Computed values

With r²SCAN, we obtain for AuH2O4Y [No. 6] (remark: doubtful: it includes the strain energy of another functional's geometry) an E_f of -1.50 eV/atom.